First-principles data

## PdAuSn6Bi2 [P2], +2.4% biaxial strain parallel to (100)
DFT-PBEsol results
volume: 26 Å³/atom

## Al2Se2ClBr [Pmm2], -2.4% biaxial strain parallel to (001)
PET-MAD-S 1.6+D3(BJ) (machine-learned potential) results
volume: 22 Å³/atom